Calculated properties

| formula | case | method | displacement of As from the lattice site in charge state +4 [Å] |
|---|---|---|---|
| sinoite (disilicon dinitride oxide) | As on the N site | DD-RSH-CAM | 1.75 |